Computed values

Calculations on Bi6RuO12 in P-1 with r²SCAN yield a magnetic moment of 0.0 μB per atom. With r2SCAN+rVV10, we obtain for the (131) surface of Cd5InSb2As3 in Cc a surface energy of 0.6 J/m².